First-principles data

| Crystal | System | Functional | Remark | net charge on the attacked Ta by Bader partitioning [e] | QTAIM charge of the leaving O atom [e] | Partial charge (Bader) on the molecule's Br [e] | Bader charge of the transferred hydrogen [e] |
|---|---|---|---|---|---|---|---|
| amorphous Ta2O5 | reaction Ta-O + HBr → Ta-Br + H-O of one molecule with one Ta-O bond, at one 1.9 Å bond picked for a low transition state and for a low product, with the attacked Ta bonded to 5 O, and the leaving O to 2 Ta at an angle of 147° to the bond, with the molecule beside it, before it reacts | r2SCAN+rVV10 | a learned potential made the glass | 2.92 | -1.18 | -0.10 | 0.15 |